First-principles data

crystal & system & method & remark & initial-state Ga 1s core-level binding energy shift relative to the Ga average in the defect-free film [eV] & Ga 1s binding energy shift in the initial-state approximation, relative to the same atom without the defect [eV] \\
\hline
amorphous phase of InGaZnO₄ (270 K/ps quench) & Ga atom (bonded to 5 O; 2.28 Å from the defect) at interstitial H (charge -1; as a hydroxyl; nearest metals Zn at 2.1 Å, Ga at 2.3 Å, Ga at 2.5 Å, In at 2.9 Å and In at 3.2 Å) & DFT (r2SCAN) & not checked against measurements; a learned potential made the glass; metals trap two of the electrons, and in HSE06 such forms are almost never as stable as charge +1; includes a lasting rearrangement of the glass; without the cell's charged background, about 0.2 eV higher per unit of positive charge; with the core hole its sign may differ & -0.05 & -0.36 \\